First-principles data

At the PBEsol at r2SCAN's lattice level, B on Si's site next to interstitial O in 4H-SiC [P63mc] (4H polytype, charge 0, C1 but nearly Cs symmetry) shows an O–B bond length at the defect of 1.391 Å.